Computed values

| Formula | Case | Method | Remark | Result |
|---|---|---|---|---|
| Σ17 (334)/[1-10] symmetrical tilt grain boundary in fcc iridium | - | PBEsol + Landauer transport | the same calculation in r2SCAN missed its lab check | specific resistance 0.424 fΩ m²; mean electron reflectance 45.2 %; area-normalised Landauer conductance, G/A 1.065 ×10¹⁵ S/m² |
| the (11-22) twin boundary in WC-type WC | - | PBEsol + SOC + Landauer transport | the same calculation in r2SCAN missed its lab check on pure metals' clean boundaries | specific resistance 5.70 fΩ m²; mean electron reflectance 61.0 %; area-normalised Landauer conductance, G/A 0.1071 ×10¹⁵ S/m² |
| Σ37 (743)[-111] symmetric tilt grain boundary in CsCl-type IrAl | - | PBEsol + SOC + Landauer transport | the same calculation in r2SCAN missed its lab check on pure metals' clean boundaries; may depend on the cell's size | specific resistance 7.38 fΩ m²; mean electron reflectance 69.4 %; area-normalised Landauer conductance, G/A 0.09410 ×10¹⁵ S/m² |
| asymmetric 26.5° grain boundary (7 -12 4)/(-13 -6 2) (Σ19) in CsCl-type RuAl | - | PBEsol + Landauer transport | the same calculation in r2SCAN missed its lab check on pure metals' clean boundaries; a form of nearly equal energy has another resistance | specific resistance 1.23 fΩ m²; mean electron reflectance with the (7 -12 4) grain as the incident side 62.8 %; mean electron reflectance with the (-13 -6 2) grain as the incident side 62.1 %; area-normalised Landauer conductance, G/A 0.5070 ×10¹⁵ S/m² |
| asymmetric 50.1° grain boundary (2 -3 0)/(-2 8 -7) (Σ39) in bcc Mo | - | PBEsol + Landauer transport | the same calculation in r2SCAN missed its lab check | specific resistance 0.922 fΩ m²; mean electron reflectance with the (2 -3 0) grain as the incident side 53.3 %; mean electron reflectance with the (-2 8 -7) grain as the incident side 52.7 %; area-normalised Landauer conductance, G/A 0.5753 ×10¹⁵ S/m² |
| the bcc Ta(110) / fcc Al(111) junction | listed from the bottom up, matched at 5:6 surface cells, strained by up to 2.3%, each crystal's close-packed rows turned from the last one's by 19° | r2SCAN + Landauer transport | this method missed its lab check; an idealized interface | specific resistance 1.12 fΩ m²; mean electron reflectance for upward incidence from the lower Ta 66.2 %; R̄ (incident from top Al) 60.5 %; area-normalised Landauer conductance, G/A 0.5673 ×10¹⁵ S/m² |
| (110) bcc Mo/(001) B20 RhSi stack | listed from the bottom up, matched at 6:2 surface cells, strained by up to 2.5%, each crystal's close-packed rows turned from the last one's by 13° | PBEsol + Landauer transport | the same calculation in r2SCAN missed its lab check on sharp joins of pure metals; an idealized interface; sensitive to the cell, as the crystal has few channels | specific resistance 16.1 fΩ m²; mean electron reflectance for upward incidence from the lower Mo 96.1 %; average electron reflection probability on incidence from the upper RhSi 52.5 %; area-normalised Landauer conductance, G/A 0.04618 ×10¹⁵ S/m² |
| bcc Mo(110)/CsCl-type RhAl(110) interface | listed from the bottom up, matched at 4:2 surface cells, strained by up to 2.9%, close-packed rows parallel | PBEsol + Landauer transport | the same calculation in r2SCAN missed its lab check on sharp joins of pure metals; an idealized interface | specific resistance 3.74 fΩ m²; mean electron reflectance for upward incidence from the lower Mo 85.3 %; average electron reflection probability on incidence from the upper RhAl 54.2 %; area-normalised Landauer conductance, G/A 0.1865 ×10¹⁵ S/m² |
| superlattice intrinsic stacking fault on (1 1 1) with displacement vector 1/3[-1 -1 2] in L12 Al3Lu | - | LAK + Landauer transport | the same calculation in r2SCAN missed its lab check on pure metals' clean boundaries | specific resistance 0.574 fΩ m²; mean electron reflectance 23.7 %; area-normalised Landauer conductance, G/A 0.4129 ×10¹⁵ S/m² |
| bcc Mo(110)/CsCl-type RuAl(110) interface | listed from the bottom up, matched at 4:2 surface cells, strained by up to 2.8%, close-packed rows parallel | r2SCAN + Landauer transport | this method missed its lab check on sharp joins of pure metals; an idealized interface; it has moments that may be an artifact | specific resistance 2.75 fΩ m²; mean electron reflectance for upward incidence from the lower Mo 77.2 %; average electron reflection probability on incidence from the upper RuAl 78.3 %; area-normalised Landauer conductance, G/A 0.2828 ×10¹⁵ S/m² |
| hcp Ti(0001)–hcp Ru(0001) contact | the lowest in energy of 3 small samples, listed from the bottom up, matched at 13:16 surface cells, strained by up to 1.1%, each crystal's close-packed rows turned from the last one's by 14°, with about 25% of the atoms exchanged at random between the two interfacial planes | LAK + Landauer transport | the same calculation in r2SCAN missed its lab check on sharp joins of pure metals; the mixing is imposed, and needn't be stable; may not be converged | specific resistance 2.00 fΩ m²; mean electron reflectance for upward incidence from the lower Ti 49.2 %; R̄ (incident from top Ru) 80.9 %; area-normalised Landauer conductance, G/A 0.3248 ×10¹⁵ S/m² |
| (-1 1 -5)/(2 -1 4) asymmetric boundary (θ = 31°) in the C54 phase of TiSi2 | with a the shortest axis and c the longest | LAK + Landauer transport | the same calculation in r2SCAN missed its lab check on pure metals' clean boundaries | specific resistance 2.05 fΩ m²; mean electron reflectance with the (-1 1 -5) grain as the incident side 53.4 %; mean electron reflectance with the (2 -1 4) grain as the incident side 56.3 %; area-normalised Landauer conductance, G/A 0.2670 ×10¹⁵ S/m² |
| Σ5 (430)/(100)[001] asymmetric tilt grain boundary in bcc W | - | LAK + Landauer transport | the same calculation in r2SCAN missed its lab check | specific resistance 1.70 fΩ m²; mean electron reflectance with the (430) grain as the incident side 53.9 %; mean electron reflectance with the (100) grain as the incident side 57.9 %; area-normalised Landauer conductance, G/A 0.3290 ×10¹⁵ S/m² |
| hcp Ru bicrystal boundary of symmetric tilt type, GB plane (30-34), tilt axis [1-210] | - | r2SCAN + Landauer transport | this method missed its lab check; may not be converged | specific resistance 0.442 fΩ m²; mean electron reflectance 42.6 %; area-normalised Landauer conductance, G/A 0.9645 ×10¹⁵ S/m² |
| C11b MoSi2(110) / about 10 Å of melt-quenched TaN / C11b MoSi2(110) junction | mean of 3 small samples, listed from the bottom up, close-packed rows parallel | r2SCAN + Landauer transport | this method missed its lab check on sharp joins of pure metals; a learned potential made the glass; sensitive to the cell, as the crystal has few channels | specific resistance 17.5 fΩ m² |
| bcc W(110)/CsCl-type RuAl(110) interface | listed from the bottom up, matched at 11:6 surface cells, strained by up to 0.9%, each crystal's close-packed rows turned from the last one's by 9° | r2SCAN + Landauer transport | this method missed its lab check on sharp joins of pure metals; an idealized interface; it has moments that may be an artifact | specific resistance 1.51 fΩ m²; mean electron reflectance for upward incidence from the lower W 50.8 %; average electron reflection probability on incidence from the upper RuAl 70.4 %; area-normalised Landauer conductance, G/A 0.4008 ×10¹⁵ S/m² |
| fcc Cu(111) / L12 Al3Li(111) junction | listed from the bottom up, matched at 19:4 surface cells, strained by up to 1.3%, each crystal's close-packed rows turned from the last one's by 23° | LAK + Landauer transport | the same calculation in r2SCAN missed its lab check on sharp joins of pure metals; an idealized interface; a layer is distorted or partly rebuilt | specific resistance 0.504 fΩ m²; mean electron reflectance for upward incidence from the lower Cu 39.8 %; average electron reflection probability on incidence from the upper Al3Li 27.2 %; area-normalised Landauer conductance, G/A 0.6651 ×10¹⁵ S/m² |
| C11b MoSi2(110)/C11b MoSi2(110) interface containing 7.1 × 10¹⁴ N atoms/cm² | listed from the bottom up, close-packed rows parallel | LAK + Landauer transport | the same calculation in r2SCAN missed its lab check on sharp joins of pure metals; an idealized interface; sensitive to the cell, as the crystal has few channels | specific resistance 20.0 fΩ m²; mean electron reflectance 67.5 %; area-normalised Landauer conductance, G/A 0.03381 ×10¹⁵ S/m² |
| antiphase boundary in CsCl-type ScAl (plane (3 1 0), displacement 1/2[1 -1 1]) | - | LAK + Landauer transport | the same calculation in r2SCAN missed its lab check on pure metals' clean boundaries; without spin, though a magnetic state lies lower; may not be converged | specific resistance 2.67 fΩ m²; mean electron reflectance 49.9 %; area-normalised Landauer conductance, G/A 0.1869 ×10¹⁵ S/m² |
| the asymmetric 105° grain boundary (-1 -7 0)/(0 0 1) in C49 ZrSi2 | - | LAK + Landauer transport | the same calculation in r2SCAN missed its lab check on pure metals' clean boundaries; may not be converged | specific resistance 4.27 fΩ m²; mean electron reflectance with the (-1 -7 0) grain as the incident side 47.6 %; mean electron reflectance with the (0 0 1) grain as the incident side 64.7 %; area-normalised Landauer conductance, G/A 0.1314 ×10¹⁵ S/m² |
| Σ29 (730)[001] symmetric tilt grain boundary in fcc Cu | - | PBEsol + Landauer transport | the same calculation in r2SCAN missed its lab check | specific resistance 0.148 fΩ m²; mean electron reflectance 14.6 %; area-normalised Landauer conductance, G/A 0.9867 ×10¹⁵ S/m² |
| B20 CoSi(001) / 4 atomic planes of hcp Ru(0001) / B20 CoSi(001) junction | listed from the bottom up, matched at 5:15:5 surface cells, strained by up to 1.7%, each crystal's close-packed rows turned from the last one's by 3° then 3° | LDA + Landauer transport | the same calculation in r2SCAN missed its lab check on sharp joins of pure metals; an idealized interface; sensitive to the cell, as the crystal has few channels; its magnetic state is unsure | specific resistance 31.1 fΩ m²; mean electron reflectance 70.7 %; area-normalised Landauer conductance, G/A 0.02274 ×10¹⁵ S/m² |
| the fcc Cu(111) / L12 Al3Lu(111) junction | listed from the bottom up, matched at 16:3 surface cells, strained by up to 0.4%, each crystal's close-packed rows turned from the last one's by 30° | r2SCAN + Landauer transport | this method missed its lab check on sharp joins of pure metals; an idealized interface | specific resistance 1.43 fΩ m²; mean electron reflectance for upward incidence from the lower Cu 68.1 %; average electron reflection probability on incidence from the upper Al3Lu 33.6 %; area-normalised Landauer conductance, G/A 0.3562 ×10¹⁵ S/m² |
| the fcc Cu(111) / hcp Ru(0001) junction | mean of 3 small samples, listed from the bottom up, matched at 13:12 surface cells, strained by up to 1.4%, each crystal's close-packed rows turned from the last one's by 16°, with about 50% of the atoms exchanged at random between the two interfacial planes | r2SCAN + Landauer transport | this method missed its lab check on sharp joins of pure metals; the mixing is imposed, and needn't be stable | specific resistance 1.05 fΩ m² |